Simulation summary

PET-MAD-S 1.6 (machine-learned potential) gives the CaMg3Zn (001) surface [P21/m, #11] (7.8 Å film) a γ_surf of 0.70 J/m2. r2SCAN+SOC gives the Rh8Cu (110) surface [I4/mmm, #139] (22.6 Å film) (remark: doubtful: it includes the strain energy of another functional's geometry) a γ_surf of 2.53 J/m2.